First-principles data

According to DFT (PBEsol), PtTe2 (space group P-3m1) (+1% uniaxial strain along [11-20], other dimensions held) has a N(E) within ~0.2 eV of E_F of 0.414 states/eV per atom, a mean Fermi speed of 5.760 10⁵ m/s, a strain energy of 1.235 meV/atom and a uniaxial stress (tension positive) of 1.623 GPa.

At the DFT (PBEsol) level, SnAg2MgSe4 (space group P-42m) (-3% uniaxial strain along [001]) shows a N(E) within ~0.2 eV of E_F of 0.089 states/eV per atom, a strain energy of 1.727 meV/atom and a uniaxial stress (tension positive) of -0.661 GPa.